{"compound": "ordered Ga0.8Al0.2As", "space_group": "#160", "system": "point defect Cd_Ga (site 4 of 4), 1 of 16 replaced", "method": "PBE", "ΔE_sub [eV]": 1.1}
{"compound": "SrCaTi2O6", "space_group": "#123", "method": "SevenNet-0+D3(BJ) (machine-learned potential)", "cell volume per atom [Å³/atom]": 12}